We ran r2SCAN with HSE06 band edges + a polaron self-interaction correction on K on Al's site in ScAl7N8 [Cm] (an ordered alloy, on the 2a site with 4 N neighbours at a mean 1.91 Å) (remark: a lower state may be missing; the host's gap may be too narrow) and found that its transition level above valence band (-1/-2) is 2.46 eV and its transition level below conduction band (-1/-2) is 2.88 eV.